Simulation summary

Compound  Symmetry  Method  Result
C30H28S2  P-1  r2SCAN+rVV10  effective electron mass along a direction 6° from [010] 3.6 m₀; me* at 8° from the (100) plane normal 15 m₀
CoAuF5  C2/c  r2SCAN+U  electron m* (∥ b) 3.1 m₀; electron effective mass in a direction tilted 3 degrees from the a axis 5.7 m₀
AlPbF5  I4/m  r²SCAN  in-plane (ab) electron effective mass 0.88 m₀; me*[001] 1.0 m₀
Cd2As3I  C2/c  r2SCAN+rVV10  electron mass 6° off the [101] direction 0.21 m₀; electron m* (∥ b) 0.25 m₀; electron mass 9° off the [10−1] direction 0.63 m₀
KNa2AsO4  I-42m  r²SCAN  in-plane (ab) electron effective mass 0.47 m₀; me*[001] 0.46 m₀
WK2Cl2F4  C2/m  r2SCAN+U  electron m* (∥ b) 4.7 m₀
SnMnK2I6  R-3  r2SCAN+U+rVV10  in-plane (ab) electron effective mass 0.68 m₀; me*[001] 0.58 m₀
Tb2PrK3O6  C2/m  r²SCAN  electron mass 4° off the [101] direction 0.68 m₀; electron m* (∥ b) 0.72 m₀; electron mass 8° off the [10−1] direction 0.76 m₀
Cs2Pu3O8(TeO3)2  P-1  r²SCAN  electron effective mass in a direction tilted 6 degrees from the a axis 12 m₀; electron mass 19° off the [111] direction 50 m₀
Ca2Al2Se5  P-3m1  r2SCAN+rVV10  in-plane (ab) electron effective mass 0.19 m₀; me*[001] 0.51 m₀
ZnCs2SiS4  Fddd  r2SCAN+rVV10  me* along a 0.78 m₀; me*[001] 0.82 m₀; electron m* (∥ b) 0.82 m₀
Rb2CuNiO4  Fdd2  r2SCAN+U  me* along a 0.67 m₀